First-principles data

TbB3O6 (C2/c, no. 15) by DFT (r2SCAN) → 5d orbital population per Tb atom (occupied states) 1.1, centroid of the occupied Tb 5d PDOS (E_VBM = 0) -3.19 eV, 2p orbital population per B atom (occupied states) 1.1, centroid of the occupied B 2p PDOS (E_VBM = 0) -5.48 eV, 2p orbital population per O atom (occupied states) 4.9, centroid of the occupied O 2p PDOS (E_VBM = 0) -3.23 eV
magnesium uranium fluoride MgUF5 (C2/c, no. 15) by r2SCAN+U → 6d orbital population per U atom (occupied states) 0.9, centroid of the occupied U 6d PDOS (E_VBM = 0) -7.53 eV, 5f orbital population per U atom (occupied states) 3.2, centroid of the occupied U 5f PDOS (E_VBM = 0) -0.19 eV, 2p orbital population per F atom (occupied states) 5.6, centroid of the occupied F 2p PDOS (E_VBM = 0) -6.94 eV
C10H16N2O8Pd (P1, no. 1) by r2SCAN+rVV10 → 2p orbital population per C atom (occupied states) 2.5, centroid of the occupied C 2p PDOS (E_VBM = 0) -5.61 eV, 2p orbital population per O atom (occupied states) 4.7, centroid of the occupied O 2p PDOS (E_VBM = 0) -4.27 eV
intermetallic Y5GaAl2 (I4/mcm, no. 140) by DFT (r2SCAN) → 3p orbital population per Al atom (occupied states) 2.5, aluminum 3p band centre (filled states only, Fermi level at zero) -1.66 eV
V2CrIr2CuAl2 (P-4m2, no. 115) by DFT (r2SCAN) → 3d orbital population per Cu atom (occupied states) 9.7, copper 3d band centre (filled states only, Fermi level at zero) -3.62 eV, 3p orbital population per Al atom (occupied states) 2.5, aluminum 3p band centre (filled states only, Fermi level at zero) -4.16 eV
intermetallic In8Ga2Bi (C2/m, no. 12) by DFT (r2SCAN) → 5s orbital population per In atom (occupied states) 1.3, indium 5s band centre (filled states only, Fermi level at zero) -4.60 eV, 5p orbital population per In atom (occupied states) 1.7, indium 5p band centre (filled states only, Fermi level at zero) -3.64 eV, 4s orbital population per Ga atom (occupied states) 1.3, gallium 4s band centre (filled states only, Fermi level at zero) -5.53 eV
potassium silver manganese bromide KAgMn2Br6 (C2/c, no. 15) by r2SCAN+U+rVV10 → 3p orbital population per K atom (occupied states) 6.0, centroid of the occupied K 3p PDOS (E_VBM = 0) -12.26 eV, 4d orbital population per Ag atom (occupied states) 9.9, centroid of the occupied Ag 4d PDOS (E_VBM = 0) -1.97 eV, 3d orbital population per Mn atom (occupied states) 5.2, centroid of the occupied Mn 3d PDOS (E_VBM = 0) -3.38 eV
(NH4)2TiF6 (P-3m1) by r2SCAN+rVV10 → 2p orbital population per N atom (occupied states) 4.2, centroid of the occupied N 2p PDOS (E_VBM = 0) -5.18 eV, 1s orbital population per H atom (occupied states) 0.4, centroid of the occupied H 1s PDOS (E_VBM = 0) -5.20 eV, 3d orbital population per Ti atom (occupied states) 1.7, centroid of the occupied Ti 3d PDOS (E_VBM = 0) -2.29 eV
CsCu4Cl7 (Pmn21) by r2SCAN+U+rVV10 → 5p orbital population per Cs atom (occupied states) 6.0, cesium 5p band centre (filled states only, Fermi level at zero) -7.14 eV, 3d orbital population per Cu atom (occupied states) 9.6, copper 3d band centre (filled states only, Fermi level at zero) -2.69 eV, 3p orbital population per Cl atom (occupied states) 5.6, chlorine 3p band centre (filled states only, Fermi level at zero) -3.14 eV
Mg4Pd2InGa (P-6m2) by DFT (r2SCAN) → 4d orbital population per Pd atom (occupied states) 9.5, palladium 4d band centre (filled states only, Fermi level at zero) -3.44 eV, 5s orbital population per In atom (occupied states) 1.4, indium 5s band centre (filled states only, Fermi level at zero) -5.85 eV, 5p orbital population per In atom (occupied states) 3.0, indium 5p band centre (filled states only, Fermi level at zero) -2.63 eV
BaLuHO2 (P3221) by DFT (r2SCAN) → 5p orbital population per Ba atom (occupied states) 5.9, centroid of the occupied Ba 5p PDOS (E_VBM = 0) -11.35 eV, 5d orbital population per Lu atom (occupied states) 1.5, centroid of the occupied Lu 5d PDOS (E_VBM = 0) -2.23 eV, 4f orbital population per Lu atom (occupied states) 14, centroid of the occupied Lu 4f PDOS (E_VBM = 0) -1.75 eV
intermetallic Ag4In2Al (Cm, no. 8) by DFT (r2SCAN) → 3p orbital population per Al atom (occupied states) 2.4, aluminum 3p band centre (filled states only, Fermi level at zero) -3.88 eV